Computed values

crystal  space group  method  intrinsic ferroelectric switching field E<sub>sw</sub> [MV/cm]
SrBiO3  P21/c  a symmetry test for polarity (on r²SCAN's structure)  0